DFT results

| formula | system | method | remark | reaction enthalpy at 298 K [eV] |
|---|---|---|---|---|
| reaction 1/2 [IrCl3]2(g) + 3/14 Si3H8(g) → Ir(s) + 9/14 SiHCl3(g) + 15/14 HCl(g) | - | ωB97M-V with measured sublimation enthalpies | this method missed its lab check | -4.14 |
| reaction Mo((CH3)3CN)2Cl2(g) + 2/3 BH3(g) → Mo(s) + 2 CH3C(CH2)CH3(g) + 2/3 BCl3(g) + 2 H2(g) + N2(g) | - | ωB97M-V with measured sublimation enthalpies | this method missed its lab check | -0.73 |
| reaction Ru(EtCp)2(g) + 37/2 O2(g) → Ru(s) + 14 CO2(g) + 9 H2O(g) | - | ωB97M(2) with measured sublimation enthalpies | the same calculation in ωB97M-V missed its lab check | -78.83 |
| reaction Rh(acac)(CO)2(g) + 3 N2O(g) → Rh(s) + 7 CO(g) + 7/2 H2(g) + 3 N2(g) | acac: acetylacetonate | ωB97M(2) with measured sublimation enthalpies | the same calculation in ωB97M-V missed its lab check | -3.60 |
| the reaction Mo((CH3)3CN)2(N(CH3)2)2(g) + 6 SiH2Cl2(g) → MoSi2(s) + 2 CH3C(CH2)CH3(g) + 4 SiHCl3(g) + 2 CH3NCH2(g) + 6 H2(g) + N2(g) | - | ωB97M(2) with measured sublimation enthalpies and rev-vdW-DF2's formation energy of the solid | the same calculation in ωB97M-V missed its lab check | 0.65 |